First-principles data

## B4 Mg1 Ti1 in Immm
PBE results
energy of mixing from MgB2 and TiB2 in the P6/mmm structure: 73.40 meV/atom
Poisson's ratio (Hill average): 0.145
longitudinal speed of sound in a polycrystal: 11.17 km/s
transverse speed of sound in a polycrystal: 7.197 km/s
elastic Debye temperature: 1130 K